First-principles data

Within HSE06, silicon-site osmium (Os_Si) in 4H-silicon carbide (4H polytype, charge +1, spin 1/2, on the quasi-cubic site of Si, about Cs symmetry, nucleus: C with 3 Si at 1.90 to 1.91 Å and 1 Os at 1.98 Å, 1.98 Å from the atom with the most spin, mean of 3 alike) is found to have an isotropic HFCC for ¹³C of -11.4 MHz, a ¹³C anisotropic hyperfine parameter b (A∥ = a + 2b) of 3.75 MHz, an atomic spin population (Voronoi partitioning) of 0.029 electrons, an atomic s spin population ρs (PAW sphere) of -0.001 electrons and a local p-channel spin population (PAW-sphere projection) of 0.007 electrons.
Al on C's site next to Al on C's site in C (space group Fd-3m) (charge +1, spin 1/2, about Cs symmetry, nucleus: C with 4 C at 1.50 to 1.56 Å, 1.5 Å from the atom with the most spin) was studied in DD-PBE0 on HSE06 geometries, where its isotropic HFCC for ¹³C equals -10.9 MHz, its ¹³C anisotropic hyperfine parameter b (A∥ = a + 2b) equals 1.75 MHz and its atomic spin population (Voronoi partitioning) equals 0.004 electrons.